Σ3 (221̄)/(001)[11̄0] asymmetric tilt GB in NiAl with the CsCl structure by DFT-r2SCAN => minimum Al-Al distance 2.60 Å, smallest distance between an aluminum atom and any nickel atom 2.34 Å, minimum Ni-Ni distance 2.43 Å
cubic Mo (space group #229), fully relaxed (110)[11̄1] shear deformation by DFT-r2SCAN => stiffness of the softest long-wavelength acoustic mode at a shear strain of 17.5% 11.0 GPa
aqueous cleavage of the Ga-O bond of Ga(OH)2(H2O)-OIn(OH)2(H2O) (a cluster model of an oxide of In, Ga, Zn or Sn, such as IGZO or ITO) by HF with H3O⁺, 3 additional explicit water molecules, 1 M preassociated etchant, incoming ligand binds to the metal first by PBE0-D3(BJ)/SMD//B3LYP-D4 (remark: this method missed its lab check; in ωB97M-V/SMD it lies below a neighboring minimum, so is no barrier from that side; includes the metal's uptake of water; the metal may hold too few waters; forms with a further bridge, which can be much lower, were left out) => Gibbs energy of the third activated complex (breaking of the Ga-O bond and transfer of H) minus that of the separated reactants at 25 °C -63.0 kJ mol⁻¹
(101̄4) facet of CoCl₂, reaction Co(TMEDA)* + 2 Cl* → Co vacancy + CoCl2(TMEDA)(g) (TMEDA = tetramethylethylenediamine) at a top Co atom (originally bonded to 5 Cl), 1.49 nm² surface cell by ωB97M-V//r2SCAN+rVV10 (remark: not checked against measurements) => energy to desorb the etch product 2.60 eV
insertion reaction NbI₅ + SiF₂ → Nb(SiF₂I)I₄ in the gas phase by ωB97X-D3(BJ) => Hirshfeld (stockholder) charge of niobium in the product 0.38 e, Hirshfeld (stockholder) charge of silicon in the product 0.27 e
low-density non-crystalline InGaZnO₄ (mass density 4.75 g/cm³), O atom (bonded to 2 In and 1 Ga; 3.56 Å from the defect) at interstitial H (charge +1; as a hydroxyl; nearest metals Ga at 2.5 Å, Ga at 2.7 Å, In at 2.8 Å, Ga at 3.3 Å and Ga at 3.9 Å) by DFT-r2SCAN (remark: such values missed their lab check; a learned potential made the glass; includes a lasting rearrangement of the glass) => ¹⁷O quadrupole coupling constant (C_Q) 6.03 MHz, asymmetry ηQ of the quadrupole coupling tensor 0.38
atomic H adsorbed on Al-terminated θ-CuAl2(001) precovered with 21.9 Cu per nm², 1.46 nm² cell by rev-vdW-DF2 (remark: this method missed its lab check on clean surfaces; the surface itself rearranges; the layer rearranges into a lower form than its reference; an adsorbed state may be short-lived; the layer is metastable) => formation energy referenced to gas-phase H₂ 0.36 eV, weakening of adsorption relative to the clean surface (positive if weaker) 0.45 eV
TiN-electrode MIM stack, TiN(001)/a-Al₂O₃/TiN(001) by DFT-r2SCAN (remark: one small model of the interface) => Bader charge transfer to the electrode per interface area, in electrons gained 0.47 per nm²
a-SiO₂ surface at a coverage of 4.1 Si-CH₃ nm⁻², etch step (*O)3Si(CH3) + HF(g) → (*O)3SiF + CH4(g) (HF replacing CH3), scission of the 1.84 Å bond at the Si with starting bonds Si-O 1.61, 1.64, 1.66 Å and Si-C 1.84 Å, in-plane cell area 1.45 nm² by r2SCAN+rVV10 (remark: not checked against measurements; may include the release of crowding strain; one patch of a glass that a learned potential made; one site of one small amorphous model) => ΔE_rxn with reactants and products at infinite separation -1.71 eV, energy of the adsorbed products relative to the separated reactants -1.82 eV, desorption energy E_des of the volatile product 0.12 eV
an O vacancy in amorphous Ga-Zn oxide (Ga:Zn = 5:1), Fermi level at the conduction band minimum, against ½O2 by HSE06 (relaxed in HSE06) (remark: a learned potential made the glass; not checked against measurements) => spread (σ) between samples of the formation energy at the lowest-energy site, charge state +2 0.25 eV, spread (σ) between samples of the formation energy at the lowest-energy site, charge state 0 0.18 eV
non-crystalline In–Ga–Zn oxide with [In]:[Ga]:[Zn] = 1:3:2, O atom (neighbours Ga at 1.81 Å (which has 4 O), Zn at 1.96 Å (4 O), In at 2.11 Å (5 O)), defect-free, melt-quenched sample 2 by r2SCAN ΔSCF (remark: not checked against measurements; a learned potential made the glass) => oxygen 1s core-level binding energy minus its mean value in the film without defects -0.82 eV
Ru (0001), bare, reaction Ru(tmm)(CO)3 → C7H5O3Ru* + H* (by C-H scission; Ru(tmm)(CO)3 = tricarbonyl(trimethylenemethane)ruthenium) at a full inhibitor layer of ethanol (bound by EtOH → C2H5O* + ½ H2; 5.7 per nm²), less one molecule per cell,, 1.57 nm² periodic slab, gas held at 10 Pa by transition-state theory on optB88-vdW//r2SCAN+rVV10 (remark: not checked against measurements; no path to this product was searched; the inhibitors move aside, over an unknown barrier; with estimated vibrations) => log10 of net reaction events per site per second at 150 °C, disregarding competing reactions -5.3, log10 of net reaction events per site per second at 250 °C, disregarding competing reactions -4.5, log10 of net reaction events per site per second at 350 °C, disregarding competing reactions -4.0
ZnEt2 adsorbed on bare monoclinic HfO2(-111), molecular adsorbate, areal density 0.76 nm⁻² by RPA@PBEsol//r2SCAN+rVV10 (remark: not checked against measurements) => Ead (negative values indicate attraction to the surface) -1.20 eV
reaction HF + Si(OH)₄ → H₂O + SiF(OH)₃ in aqueous solution, non-ionized species at 1 mol·L⁻¹ in pure water, solvent not modeled explicitly by ωB97M-V/C-PCM//B3LYP-D4 (remark: checked against only a few measurements) => reaction Gibbs energy ΔrG at 25 °C -31.8 kJ mol⁻¹
wurtzite AlN with In on 41.7% of the cation sites, stress-free, one quasi-random Al28In20N48 cell by r2SCAN+rVV10 => low-frequency dielectric constant for E ⊥ c, clamped cell 9.45, static dielectric constant along c at fixed strain 10.76
SiH₂-Si bond cleavage on model Si(100) (edge of a Si10 cage, H caps, etching species: HF, solvent: water), 1 M etchant, +3 explicit H2O, direct reaction, no adduct formed by PBE0-D3(BJ)/SMD//B3LYP-D4 (remark: this method missed its lab check) => ΔG of the reactant complex vs. separated reactants (25 °C) 25.0 kJ mol⁻¹, Gibbs free energy of the transition state (Si–F formation, Si–Si cleavage and 3 H transfers) relative to the separated reactants at 25 °C 114.3 kJ mol⁻¹, G_rel of the product complex (25 °C, reference: infinitely separated reactants) 0.8 kJ mol⁻¹
H₂O/TiC(100), clean surface, molecular adsorbate, areal density 0.82 nm⁻² by r2SCAN+rVV10 => net Bader charge of the adsorbate 0.00 e, work function change upon adsorption -0.26 eV
amorphous hydrogenated carbon (a-C:H) containing 36 at.% hydrogen (C₉₆H₅₄ model), one Ar atom, bottleneck of a single cell, C27 ring, center 1.47 Å from nearest unperturbed host atom, min. contact Ar–H 2.23 Å by r2SCAN on r2SCAN+rVV10 geometries (remark: not checked against measurements; the glass is a bond-switching model) => bottleneck energy of the easiest permeation path through the glass, relative to the permeant in vacuum 2.33 eV, ETS − E_min for diffusion (TS: highest point of the easiest path through the glass, min: lowest-energy site) 1.82 eV
rock salt ZnO with Na on 25% of the cation sites and Ga on 25% of the cation sites, stress-free, one quasi-random Zn24Na12Ga12O48 cell by r2SCAN+rVV10 => effective number of nearest neighbors of Zn 5.5, d_mean(Zn), bond length 2.117 Å, effective number of nearest neighbors of Ga 5.6, d_mean(Ga), bond length 2.006 Å, effective number of nearest neighbors of Na 5.9, d_mean(Na), bond length 2.274 Å
Ta2N (space group P-31m), Cl migration by the interstitial mechanism, at rest Cl takes a site of N and pushes that atom out by RPBE on rescaled r2SCAN geometries (remark: not checked against measurements; the lowest interstitial has a host atom off its site, which may take a high barrier to reach; the small cell strains the saddle, raising its energy; reaching this path from the most stable site may cost more) => migration energy Em within the (001) plane excluding ZPE 0.55 eV, energy barrier to diffusion parallel to the (001) plane with zero-point vibrational energy from r2SCAN 0.54 eV
capture of a free electron by vapor-phase Mo(CO)₅(OH₂) with dissociation to Mo(CO)₄(OH₂)⁻ + CO by B2GP-PLYP-D3(BJ)//ωB97X-D3(BJ) (remark: not checked against measurements) => reaction threshold energy from thermochemistry at 0 K 0.37 eV
the reaction HI* + O* → OH* + I* on Si-terminated CoSi2(111) by r2SCAN+rVV10//rev-vdW-DF2 (remark: the same calculation in rev-vdW-DF2 missed its lab check) => energy barrier measured from the isolated adsorbed reactants 0.03 eV
aqueous [Ni(C2H3N3)2(H2O)4]²⁺, octahedral, triplet, ligand bound by 2 ring N, protonated at ring N ×2; ligand, in any protonation state: 1,2,4-triazole by ωB97M-V/SMD//B3LYP-D4 with no outer waters => Ni–N(ring) Wiberg bond index 0.22, Wiberg index of the nickel–water bond 0.15
bond scission of adsorbed HCN that gives CN* and H* on iridium (111) by harmonic transition-state theory on r2SCAN+rVV10//rev-vdW-DF2 (remark: the same calculation in rev-vdW-DF2 missed its lab check on barriers) => log10(kf/s⁻¹) at 200 °C 3.7, log10(kf/s⁻¹) at 300 °C 5.4, log10(kf/s⁻¹) at 400 °C 6.7, log10 kb (s⁻¹ per site, unit coverages) at 300 °C 3.3, log10 of the reactive sticking coefficient at 300 °C 0.0
gas-phase reaction PH2(iBu) → PH3 + Me2C=CH2 by ωB97M-V//PBE0-D3(BJ) (remark: not checked against measurements) => enthalpy of reaction at 298 K 78.2 kJ mol⁻¹, reaction Gibbs free energy at 298 K and 1 bar 34 kJ mol⁻¹, reaction Gibbs free energy at 500 K and 1 bar 3 kJ mol⁻¹, reaction Gibbs free energy at 700 K and 1 bar -27 kJ mol⁻¹
gas-phase reaction La(Me-amd)3 + H2O → La(OH)(Me-amd)2 + HMe-amd, Me-amd: N,N'-dimethylacetamidinato by ωB97M-V//PBE0-D3(BJ) (remark: not checked against measurements) => enthalpy of reaction at 298 K 4.7 kJ mol⁻¹, reaction Gibbs free energy at 298 K and 1 bar -1 kJ mol⁻¹, reaction Gibbs free energy at 500 K and 1 bar -8 kJ mol⁻¹, reaction Gibbs free energy at 700 K and 1 bar -15 kJ mol⁻¹
capture of a free electron by vapor-phase SiH(SH) with dissociation to SiH⁻ + SH by r2SCAN-D4//ωB97X-D3(BJ) (remark: not checked against measurements) => reaction threshold energy from thermochemistry at 0 K 2.34 eV
gaseous Ni(MeCp), name: (methylcyclopentadienyl)nickel by B2GP-PLYP-D3(BJ)//ωB97X-D3(BJ) (remark: not checked against measurements) => VEA 0.65 eV
charge-compensated Ba-doped tetragonal HfO₂ (P42/nmc) with Ba on 9.38% of cation sites and vacancies on 4.69% of O sites, fully relaxed Hf₂₉Ba₃O₆₁ supercell, one special quasi-random structure by r2SCAN+rVV10 (remark: not checked against measurements; the tetragonal cell is distorted, and is tetragonal only on average) => shortest pseudocubic lattice parameter 5.137 Å, middle pseudocubic lattice parameter 5.150 Å, length of the longest pseudocubic cell edge 5.177 Å
non-crystalline In–Ga–Zn oxide with [In]:[Ga]:[Zn] = 5:1:3, O atom (bonded to 2 Ga and 2 Zn; 3.51 Å from the defect) at an O vacancy holding one H (charge +1; as H on metal; the missing O was bonded to 1 Ga and 2 Zn; nearest metals Ga at 1.9 Å, Zn at 2.0 Å, Zn at 2.3 Å, In at 3.0 Å and Ga at 3.4 Å) by DFT-r2SCAN (remark: not checked against measurements; a learned potential made the glass; without the cell's charged background, about 0.2 eV higher per unit of positive charge; with the core hole its sign may differ) => initial-state ΔBE(O 1s) vs. the O mean in the defect-free film 0.75 eV, initial-state oxygen 1s core-electron binding energy minus that of the same atom without the defect 0.01 eV
tetragonal (P42/nmc) ZrO2 with Ti on 9.38% of the cation sites, stress-free, one quasi-random Zr29Ti3O64 cell by DFT (LDA) (remark: not checked against measurements; the cell is held, and may deform if free) => ε∞ (mean) 5.71
aqueous [La(C2O4)(H2O)7]⁺, capped square antiprismatic, singlet, ligand bound by 2 carboxyl O; ligand, in any protonation state: oxalate by B3LYP-D4/C-PCM with no outer waters => harmonic wavenumber of the highest-frequency mode 3845 cm-1